Simulation summary

GGA-PBEsol run on Pb2CuTeO6 (I4/m) finished: largest spin moment on one atom = 0.586 μB
LDA run on MgCd2SeTe2 (P3m1), (11-20) facet, film 4.5 angstroms in thickness finished: electron affinity = 3.71 eV
MACE-MPA-0 (machine-learned potential) run on MgCd2ZnS4 (P3m1) finished: lowest optical phonon at the zone centre (negative if imaginary) = 32.62 cm⁻¹
GGA-PBEsol run on Ta2Nb2C3 (R3m) finished: elastic constant C33 = 513.0 GPa, elastic constant C44 = 122.5 GPa
LDA run on CoPdNi (P3m1), Ag-for-Ni substitution, 25% Ag doping finished: density of states within about 0.4 eV of the Fermi level = 1.181 states/eV per atom, spin polarisation near the Fermi level = -67.20 %, net spin moment of the cell = 10.19 μB, largest spin moment on one atom = 1.862 μB
LDA run on w-BN (P63mc), Ge substituting for B, 1 in 18 (remark: doubtful: it includes the strain energy of another functional's geometry) finished: substitution energy = 8.93 eV
RPBE run on RuO2 (P42/mnm) finished: density of states within about 0.4 eV of the Fermi level = 0.648 states/eV per atom
PBE+rVV10L run on Ge2As2Te5 (P-3m1), neutral Te monovacancy (next to 3 As), periodic cell with 36 atoms (remark: doubtful: the moment doesn't fit the electron count, so bands are partly filled on this k-mesh) finished: net spin moment of the cell = 1.49 μB, largest spin moment on one atom = 0.132 μB
GGA-PBEsol run on YScSi3N4O3 (Cmm2) finished: mean distance from Sc to its 9 nearest neighbours = 2.455 Å
r²SCAN run on Ga4Se3S (P3m1), Ge substituting for Ga (site 3 of 4), under -2.4% of biaxial strain in the (0001) plane, 1 in 16 (remark: doubtful: the moment doesn't fit the electron count, so bands are partly filled on this k-mesh) finished: calculated widest gap near the Fermi level = 0.724 eV, calculated gap between filled and empty levels = 0.000 eV
r²SCAN run on ordered AlP0.75As0.25 (Pm) finished: lattice constant a = 6.405 Å, lattice constant b = 3.896 Å, lattice constant c = 6.750 Å
SevenNet-l3i5 (machine-learned potential) run on RbO3Br (R3m) finished: volume = 19.8 Å³/atom
HSEsol run on HfO2 (P21212), (010) facet, film 5.1 angstroms in thickness finished: electron affinity = 1.60 eV [measured: HfO2 (phase not stated): electron affinity = 2.7 eV]
PET-OMAD-S (machine-learned potential) run on Rb3BrI2 (P4/mmm) finished: volume = 38.7 Å³/atom
HSE06@PBE run on InB5Al2N8 (I-4m2), neutral Al-on-B antisite (4-fold site), periodic cell with 32 atoms finished: calculated widest gap near the Fermi level = 4.497 eV, calculated gap between filled and empty levels = 4.497 eV
rev-vdW-DF2 run on AuSn4, (001)-oriented film, ≈10-Å-thick layer finished: work function = 4.33 eV